| formula | symmetry | functional | remark | result |
|---|---|---|---|---|
| ordered In0.8Ga0.2P0.6As0.4 | R3m, rhombohedral | GFN1-xTB (tight binding) | - | C44 19.38 GPa; Poisson's ratio from the Hill-averaged bulk and shear moduli 0.348; theoretical Vickers hardness (Hv, empirical model) 3.211 GPa; vL (polycrystal) 4.294 km s⁻¹; aggregate shear-wave velocity VS 2.075 km s⁻¹; Debye temperature (elastic) 234.5 K |
| Hf2Nb2Ga | I4/mmm | PET-OMat-S (machine-learned potential) | - | C44 54.50 GPa; Poisson's ratio from the Hill-averaged bulk and shear moduli 0.336; vL (polycrystal) 4.194 km s⁻¹; aggregate shear-wave velocity VS 2.082 km s⁻¹; Debye temperature (elastic) 260.0 K |
| GeSi4C5 | I-4 | PET-OMAD-S+D3(BJ) (machine-learned potential) | - | C44 218.6 GPa; Poisson's ratio from the Hill-averaged bulk and shear moduli 0.187; theoretical Vickers hardness (Hv, empirical model) 25.43 GPa; vL (polycrystal) 10.60 km s⁻¹; aggregate shear-wave velocity VS 6.577 km s⁻¹; Debye temperature (elastic) 987.4 K |
| SrGaB2S6 | R-3, rhombohedral | SevenNet-0 (machine-learned potential) | - | C44 12.10 GPa; highest zone-center phonon frequency of the computed cell 771.0 cm⁻¹; Poisson's ratio from the Hill-averaged bulk and shear moduli 0.399; vL (polycrystal) 4.597 km s⁻¹; aggregate shear-wave velocity VS 1.888 km s⁻¹; Debye temperature (elastic) 227.2 K |
| Ba2SbZnN | P4/mmm, tetragonal | SevenNet-l3i5 (machine-learned potential) | - | C44 10.26 GPa; Poisson's ratio from the Hill-averaged bulk and shear moduli 0.310; vL (polycrystal) 3.352 km s⁻¹; aggregate shear-wave velocity VS 1.758 km s⁻¹; Debye temperature (elastic) 186.6 K |
| intermetallic Ti3Cu2Al | P4/mmm, tetragonal | PET-OMat-S (machine-learned potential) | - | C44 77.47 GPa; Poisson's ratio from the Hill-averaged bulk and shear moduli 0.335; vL (polycrystal) 5.633 km s⁻¹; aggregate shear-wave velocity VS 2.804 km s⁻¹; Debye temperature (elastic) 380.0 K |
| ordered CdS0.25Se0.25Te0.5 | P-42m, tetragonal | PET-MAD-S 1.6 (machine-learned potential) | - | C44 17.84 GPa; Poisson's ratio from the Hill-averaged bulk and shear moduli 0.368; vL (polycrystal) 3.346 km s⁻¹; aggregate shear-wave velocity VS 1.528 km s⁻¹; Debye temperature (elastic) 163.2 K |
| MgCdHgTe3 (magnesium cadmium mercury telluride) | P3m1, trigonal | PET-OMat-S (machine-learned potential) | - | C44 11.06 GPa; Poisson's ratio from the Hill-averaged bulk and shear moduli 0.334; vL (polycrystal) 3.032 km s⁻¹; aggregate shear-wave velocity VS 1.513 km s⁻¹; Debye temperature (elastic) 153.2 K |
| In2GeS | I-42d, tetragonal | PET-MAD-S 1.6 (machine-learned potential) | - | C44 26.91 GPa; Poisson's ratio from the Hill-averaged bulk and shear moduli 0.345 |
| Al2SiSe | I-42d, tetragonal | PET-OMat-S (machine-learned potential) | - | C44 42.62 GPa; Poisson's ratio from the Hill-averaged bulk and shear moduli 0.250; vL (polycrystal) 6.122 km s⁻¹; aggregate shear-wave velocity VS 3.536 km s⁻¹; Debye temperature (elastic) 405.5 K |
| intermetallic Zr3CoNi2Ga3 | P-62m, hexagonal | PET-OMat-S (machine-learned potential) | - | C44 87.47 GPa; Poisson's ratio from the Hill-averaged bulk and shear moduli 0.312; vL (polycrystal) 5.292 km s⁻¹; aggregate shear-wave velocity VS 2.764 km s⁻¹; Debye temperature (elastic) 367.4 K |
| Ti2CoAl3 | R-3m | SevenNet-0 (machine-learned potential) | - | C44 51.91 GPa; Poisson's ratio from the Hill-averaged bulk and shear moduli 0.331; vL (polycrystal) 6.728 km s⁻¹; aggregate shear-wave velocity VS 3.380 km s⁻¹; Debye temperature (elastic) 458.5 K |
| ordered In0.5Ga0.25Al0.25Sb | R3m, rhombohedral | SevenNet-l3i5 (machine-learned potential) | - | C44 12.55 GPa; Poisson's ratio from the Hill-averaged bulk and shear moduli 0.320; theoretical Vickers hardness (Hv, empirical model) 2.210 GPa; vL (polycrystal) 3.296 km s⁻¹; aggregate shear-wave velocity VS 1.697 km s⁻¹; Debye temperature (elastic) 176.0 K |
| intermetallic CdAgCu | I4mm, tetragonal | PET-OMAD-S (machine-learned potential) | doubtful: it relaxed to a cell whose proportions differ from the given one's by over 8% | C44 61.83 GPa; Poisson's ratio from the Hill-averaged bulk and shear moduli 0.400 |
| intermetallic ZrAgAl | I4mm, tetragonal | MACE-MPA-0 (machine-learned potential) | - | C44 70.95 GPa; Poisson's ratio from the Hill-averaged bulk and shear moduli 0.309; vL (polycrystal) 4.921 km s⁻¹; aggregate shear-wave velocity VS 2.589 km s⁻¹; Debye temperature (elastic) 327.3 K |
| Ti2AlSb3 (titanium aluminum antimonide) | P-4m2, tetragonal | MACE-MPA-0 (machine-learned potential) | - | C44 49.64 GPa; Poisson's ratio from the Hill-averaged bulk and shear moduli 0.244; vL (polycrystal) 4.994 km s⁻¹; aggregate shear-wave velocity VS 2.907 km s⁻¹; Debye temperature (elastic) 351.1 K |
| intermetallic Ta2Pd | I4/mcm, tetragonal | PET-OMat-S (machine-learned potential) | - | C44 70.45 GPa; Poisson's ratio from the Hill-averaged bulk and shear moduli 0.350; vL (polycrystal) 4.461 km s⁻¹; aggregate shear-wave velocity VS 2.145 km s⁻¹; Debye temperature (elastic) 276.4 K |
| LuSbTe | I4/mmm | DFT (PBEsol) | - | C44 27.86 GPa; Poisson's ratio from the Hill-averaged bulk and shear moduli 0.275; vL (polycrystal) 3.621 km s⁻¹; aggregate shear-wave velocity VS 2.018 km s⁻¹; Debye temperature (elastic) 225.2 K |
| BaZnOTe | P6_3mc, hexagonal | MACE-MPA-0+D3(BJ) (machine-learned potential) | - | C44 24.68 GPa; Poisson's ratio from the Hill-averaged bulk and shear moduli 0.299; vL (polycrystal) 3.751 km s⁻¹; aggregate shear-wave velocity VS 2.010 km s⁻¹; Debye temperature (elastic) 227.3 K |
| intermetallic NbIr5Al4 | P4/mmm, tetragonal | PET-OMAD-S (machine-learned potential) | - | C44 133.3 GPa; Poisson's ratio from the Hill-averaged bulk and shear moduli 0.287; vL (polycrystal) 5.276 km s⁻¹; aggregate shear-wave velocity VS 2.882 km s⁻¹; Debye temperature (elastic) 398.9 K |
| intermetallic Ag5Cu3 | P4/mmm, tetragonal | PET-OMAD-S (machine-learned potential) | - | C44 61.74 GPa; Poisson's ratio from the Hill-averaged bulk and shear moduli 0.356; vL (polycrystal) 4.180 km s⁻¹; aggregate shear-wave velocity VS 1.978 km s⁻¹; Debye temperature (elastic) 270.7 K |
| Ag2CdSnTe4 (silver cadmium tin telluride) | I-42m, tetragonal | PET-MAD-S 1.6+D3(BJ) (machine-learned potential) | - | C44 15.27 GPa; Poisson's ratio from the Hill-averaged bulk and shear moduli 0.394; vL (polycrystal) 3.081 km s⁻¹; aggregate shear-wave velocity VS 1.289 km s⁻¹; Debye temperature (elastic) 134.8 K |
| CsHgInI6 (cesium mercury indium iodide) | P312, trigonal | PET-MAD-S 1.6 (machine-learned potential) | - | C44 4.60 GPa; Poisson's ratio from the Hill-averaged bulk and shear moduli 0.378; vL (polycrystal) 1.897 km s⁻¹; aggregate shear-wave velocity VS 0.840 km s⁻¹; Debye temperature (elastic) 76.99 K |
| ZrMg2Ga | I4/mmm | DFT (PBEsol) | - | C44 24.78 GPa |